Simulation summary

[HSE06 hybrid DFT] Sc₄HfPd₅(101) slab (space group P4/mmm), thickness t = 12.8 Å (remark: doubtful: it includes the strain energy of another functional's geometry): γ_surf = 1.7 J/m2
[DFT (PBEsol)] FrRbO₄(010) slab (space group C2/m), thickness t = 8.5 Å: γ_surf = 0.2 J/m2